Simulation summary

Q: What does rev-vdW-DF2 give for an ordered monolayer of the phosphonic acid C8H19O3P (R-PO(OH)2 → RPO3H* + H*, R = octyl, H* on a surface anion) on clean (101) facet of anatase-phase TiO2 (5.17 molecules per nm², 2 per cell) (remark: protons moved, so the layer isn't quite the equation's product)?
A: The tail gauche bond count is 0 per cell, the average number of bonds between adsorbate and surface, Nb is 1 per molecule and the bond length ⟨r(O_mol–Ti_surf)⟩ is 2.06 Å.

Task: estimate the HSE06 on r2SCAN geometries result for an O atom (bonded to 3 In and 1 Zn at 1.94 to 2.25 Å) in glassy InGaZnO4 (defect-free, quenched sample 3) (remark: such values missed their lab check; a learned potential made the glass).
Answer: electric quadrupole coupling constant C_Q of the O-17 nucleus -1.61 MHz

Q: What does r2SCAN + T-matrix and Boltzmann transport give for P on Si's site in β-Si3N4 (P63/m) (charge +1, no free-carrier scattering, 1e20 defects/cm³, averaged over directions) (remark: this method missed its lab check on dopants that give free carriers; the defect's scattering is probably a little low; this method makes the pure crystal's conductivity far too high)?
A: The phonon thermal conductivity at room temperature with defect-induced force-constant changes but no mass difference is 187 W m-1 K-1.

Task: estimate the r²SCAN result for the Ge_Al-Si_Al associate in wurtzite AlN (charge 0, Cs symmetry, local vibrational mode: the only one, mainly a stretch of N-Si).
Answer: harmonic vibrational frequency 967 1/cm, harmonic wavenumber for ²⁸Si → ³⁰Si isotopic substitution at the Si atom of the defect 962 1/cm and harmonic vibrational frequency with one ¹⁴N atom 1.71 Å from the defect's Si replaced by ¹⁵N 946 1/cm